r2SCAN with independent particles and HSE06's gap, at long wavelengths run on wurtzite-derived Mg2SbN3 (Cmc21), gap: HSE06, wavelength: 775, thickness: 500 finished: zero-frequency IPA refractive index n(0) = 2.178, zero-frequency birefringence at the independent-particle level = 0.045
r2SCAN with independent particles and r2SCANh's gap, at long wavelengths run on Mo1 O6 Sc2 (P321, no. 150), gap: own, wavelength: 589, thickness: 500 finished: zero-frequency IPA refractive index n(0) = 2.323, zero-frequency birefringence at the independent-particle level = 0.039
r2SCAN+rVV10 with independent particles and HSE06's gap, at long wavelengths run on ordered CuBSe₀.₅S₁.₅ (C2, no. 5), gap: HSE06, wavelength: 589, thickness: 500 finished: zero-frequency IPA refractive index n(0) = 2.74, zero-frequency birefringence at the independent-particle level = 0.074
r2SCAN with independent particles and r2SCANh's gap, at long wavelengths run on Ga1 In1 Se4 Zn1 (I4̄, no. 82), gap: own, wavelength: 589, thickness: 500 finished: zero-frequency IPA refractive index n(0) = 2.57, zero-frequency birefringence at the independent-particle level = 0.025